| formula | space group | functional | remark | net moment [μB per atom] |
|---|---|---|---|---|
| tetragonal Tm₂SnTe | I4₁/amd, No. 141 | r²SCAN | 4f moments left out | 0.00 |
| triclinic Ca₄RuN₄ | P1̄, No. 2 | r²SCAN | - | 0.00 |